Simulation summary

| crystal | space group | case | method | remark | net magnetic moment μ [μ_B/atom] | experiment |
|---|---|---|---|---|---|---|
| Ni$_{3}$Pt$_{3}$FeCo | P-4m2, tetragonal | - | GGA-PBE | - | 1.03 | - |
| Y3Ti2AlO9 | P-3m1 | on the lattice of La3Ti2AlO9 | GGA-PBE | - | 0.07 | - |
| molybdenum diselenide (MoSe$_{2}$) | Pa-3, cubic | - | SCAN | - | 0.67 | - |
| VSeS | P-6m2 | on the lattice of MoSeS | PBE+D3(BJ) | - | 0.28 | - |
| VS2 | P63/mmc | - | DFT-LDA | - | 0.00 | - |
| Ag2NiGaF7 | Imma | - | PBE+U | - | 0.00 | - |
| Sn$_{2}$Mn$_{3}$Zr$_{3}$ | P-6m2, hexagonal | on the lattice of Ti3Mn3Sn2 | GGA-PBE | - | 0.80 | - |
| GaFe$_{3}$Ta$_{2}$ | P6$_{3}$/mmc, hexagonal | - | GGA-PBEsol | - | 0.75 | - |
| RuFeAl2 | P4/mmm | at 4 GPa | optB86b-vdW | doubtful | 0.20 | - |
| MnCo$_{3}$Na$_{3}$O$_{8}$ | R-3m, rhombohedral | - | r²SCAN | - | 0.20 | - |
| chromium(II) fluoride (CrF$_{2}$) | P2$_{1}$/c, monoclinic | +2.25% uniaxial strain along [100] | LAK | - | 1.33 | - |
| VMnO$_{4}$ | Pmn2$_{1}$, orthorhombic | - | HSE | - | 0.67 | - |
| FeTaP2I2 | P-6m2 | +1.6% biaxial strain in the (0001) plane | PBE+D3(BJ) | - | 0.25 | - |
| Mn$_{3}$LuLiO$_{8}$ | P3m1, trigonal | - | r²SCAN | - | 0.69 | - |
| NbTiO$_{4}$ | I-4m2, tetragonal | +2.25% shear strain between [100] and [001] | SCAN | - | 0.12 | - |
| ReSbBr | P-6m2 | - | PBE+rVV10L | - | 0.20 | - |
| AlHg$_{6}$Eu$_{2}$ | C2/m, monoclinic | - | PBE+U | - | 1.60 | - |
| rhombohedral bismuth ferrite | R3c, rhombohedral | -4.5% biaxial strain in the (0001) plane | GGA-PBE | not the ground state | 0.65 | BiFeO3 (perovskite): saturation moment per atom 0.01 μB (in a saturating field, 5 K, weak ferromagnetism of canted antiferromagnet, epitaxial film, SQUID magnetometry) |
| Ga$_{2}$CrMn | Fm-3m, cubic | - | GGA-PBE | - | 1.11 | - |
| CoNi3 | P63/mmc | - | r²SCAN | - | 1.02 | Co0.25Ni0.75 (alloy, fcc, Fm-3m): saturation moment per atom 0.876 μB (298 K) |
| ZnMnCa | P4/nmm, tetragonal | - | LAK | - | 1.13 | - |
| FeRuBi$_{2}$O$_{6}$ | Pmm2, orthorhombic | +1% biaxial strain in the (100) plane, other dimensions held | rev-vdW-DF2 | doubtful | 0.33 | - |
| NiPd | R-3m, rhombohedral | +1.5% biaxial strain in the (0001) plane | GGA-PBEsol | - | 0.50 | - |
| NiRuF$_{6}$ | - | two-dimensional crystal | GGA-PBEsol | not the ground state | 0.50 | - |
| Fe$_{3}$Rb$_{2}$GeF$_{12}$ | C2/m, monoclinic | - | r²SCAN | - | 0.22 | - |
| Eu2FeAl8 | P4/mmm | - | PBE+U | - | 0.00 | - |
| rutile-type iron(II) fluoride | - | on the lattice of MnF2 | PBE0 | - | 0.00 | FeF2 (amorphous): saturation moment per atom 1.3 μB (film, approximate; saturated at high field, below 21 K, magnetization) |
| TaRuO$_{4}$ | Cmmm, orthorhombic | - | SCAN | - | 0.17 | - |
| cobalt aluminate spinel | - | +3.6% biaxial strain in the (001) plane | GGA-PBE | - | 0.00 | - |
| MnBaGe | P4/nmm, tetragonal | -2.4% biaxial strain in the (001) plane | vdW-DF-cx | - | 0.00 | - |
| VTiO$_{4}$ | I-4m2, tetragonal | +2.4% uniaxial strain along [001] | HSE | - | 0.17 | - |
| La2CoSnO6 | Fm-3m | at 2.5 GPa | HSE | - | 0.10 | - |